Simulation summary

| Formula | Space group | Theory | Result |
|---|---|---|---|
| NiMn2Fe2Se5 | C2 | r²SCAN | largest site-resolved magnetic moment 4.14 μB; saturation magnetization 0.00 T; unsigned degree of spin polarisation at E_F 100 %; FM stabilisation energy against the most favourable competing order -97 meV per magnetic atom |
| Tl2CaPb2Cu2O8 | I4/mmm | r²SCAN | largest site-resolved magnetic moment 0.49 μB; saturation magnetization 0.00 T; FM stabilisation energy against the most favourable competing order -58 meV per magnetic atom |